Simulation summary

crystal	symmetry	theory	width of the hyperbolic range of photon energy [eV]	chroma C*	lightness L*	redness a*	yellowness b*	least plasma energy over polarisations [eV]
1T-SiTe2	P-3m1	DFT-r2SCAN	0.15	12	67	12	-3	2.10
hexagonal ScCu3Ga2 intermetallic	No. 194	DFT-r2SCAN	0.08	2	81	-1	1	2.89
MgIn	P4/mmm	DFT-r2SCAN	0.10	2	93	-1	0.0	9.11
tetragonal copper cobalt indium sulfide Cu11CoIn4S16	No. 115	r2SCAN+rVV10	0.00	3	44	0.00	-3	1.67
rhombohedral TaSbN2	No. 166	r2SCAN+rVV10	0.00	9	73	9	4	3.01
trigonal Sb5Te4	No. 164	r2SCAN+D4	0.00	1	94	-1	-1	3.37
PtAuGa4	P4/mmm	DFT-r2SCAN	0.00	13	81	10	9	7.44
tetragonal LiAl4 intermetallic	No. 87	DFT-r2SCAN	0.00	3	92	-2	-2	8.74
rhombohedral calcium yttrium scandium telluride CaY3Sc4Te8	No. 166	DFT-r2SCAN	0.00	37	42	33	-16	4.03
tetragonal Zr9Ru intermetallic	No. 83	DFT-r2SCAN	0.00	2	78	2	-1	3.13
orthorhombic ZrPtBe intermetallic	No. 62	DFT-r2SCAN	0.00	4	75	0.00	4	2.95
Pd2CuZn2Al	P4/mmm	DFT-r2SCAN	0.00	29	89	0.00	29	7.22